Computed values

At the DFT-r2SCAN level, Ti2CaTe5 (Cm) shows a ΔHf of -1.05 eV/atom. According to DFT-r2SCAN, HfRu5Cu2 (Pma2) has a ΔHf of -0.14 eV/atom. According to DFT-r2SCAN, HfP2S6 (Fdd2) has a ΔHf of -0.80 eV/atom. At the DFT-HSE06 level, FeVB2O6 (R-3) shows a ΔHf of -2.40 eV/atom. According to DFT-r2SCAN, Cu2Mg2O3 (Pmm2) has a ΔHf of -1.88 eV/atom. At the DFT-r2SCAN level, NbGdSiN4 (C2/c) shows a ΔHf of -1.35 eV/atom. At the DFT-r2SCAN level, CrRu3Si4 (P21) shows a ΔHf of -0.55 eV/atom. At the DFT-r2SCAN level, Cr2InSi (P-1) shows a ΔHf of -0.10 eV/atom. At the DFT-r2SCAN level, VN (P-62m) shows a ΔHf of -1.19 eV/atom. Experimentally, VN (Fm-3m) has a formation enthalpy of -217.2 kJ/mol (298 K). At the DFT-r2SCAN level, CoCrErSi2 (P4/nmm) shows a ΔHf of -0.66 eV/atom. At the r2SCAN+rVV10 level, P2O2Te (P1) shows a ΔHf of -1.15 eV/atom. According to DFT-r2SCAN, Ga6B (Pma2) has a ΔHf of 0.10 eV/atom.